Q: What does CHGNet 0.3.0+D3(BJ) (machine-learned potential) give for an atomically thin sheet of Hf1 O1 Se1 (biaxially strained in plane by +1%)?
A: The energy difference ΔE with respect to the unstrained lattice is 2.605 meV per atom and the avg. in-plane σ_2D (tension > 0) is 1.155 N/m.

Q: What does PBE+D4 give for monoclinic Li2CO3 (biaxial ε_∥ = -2.25%, (100) plane)?
A: The energy difference ΔE with respect to the unstrained lattice is 3.248 meV per atom and the average in-plane normal stress (+ tensile, − compressive) is -2.339 GPa.

Q: What does MACE-MPA-0 (machine-learned potential) give for ordered In0.25Ga0.25Al0.5N (P-42m) (biaxial ε_∥ = +3%, (100) plane)?
A: The energy difference ΔE with respect to the unstrained lattice is 14.71 meV per atom and the average in-plane normal stress (+ tensile, − compressive) is 6.212 GPa.

Task: estimate the PET-MAD-S 1.6 (machine-learned potential) result for Y2ScInN4 (C2/m) (+2% biaxial strain in the (100) plane).
Answer: energy difference ΔE with respect to the unstrained lattice 12.23 meV per atom and average in-plane normal stress (+ tensile, − compressive) 7.148 GPa

Task: estimate the GFN1-xTB (tight binding) result for 3R-WS2 (biaxial ε_∥ = -3%, (0001) plane).
Answer: energy difference ΔE with respect to the unstrained lattice 24.45 meV per atom and average in-plane normal stress (+ tensile, − compressive) -8.109 GPa

Task: estimate the PBEsol result for Ag1 Cs1 O1 (I4/mmm) (-0.75% uniaxial deformation along [100]).
Answer: energy difference ΔE with respect to the unstrained lattice 0.184 meV per atom and uniaxial stress (+ tensile, − compressive) -0.234 GPa

Task: estimate the PET-OMAD-S (machine-learned potential) result for Co3 Ni1 Si4 (R3) (biaxial ε_∥ = +2%, (11-20) plane).
Answer: energy difference ΔE with respect to the unstrained lattice 10.28 meV per atom and average in-plane normal stress (+ tensile, − compressive) 7.518 GPa

Task: estimate the PET-OMat-S (machine-learned potential) result for H6 La1 O6 Y1 (P-6) (biaxial ε_∥ = -2.4%, (0001) plane).
Answer: energy difference ΔE with respect to the unstrained lattice 3.350 meV per atom and average in-plane normal stress (+ tensile, − compressive) -2.268 GPa